{"compound": "Ag1 Pd1 Y2", "space_group": "P4/mmm", "method": "r2SCAN", "atomic volume [Å^3/atom]": 22.6}
{"compound": "Al3 As3 Ga1 P1", "space_group": "P3m1", "system": "neutral Cu in an interstitial position, 32-atom supercell, elemental reference states", "method": "PBEsol+D3", "remark": "doubtful: it includes the strain energy of another functional's geometry", "ΔEf [eV]": 1.62}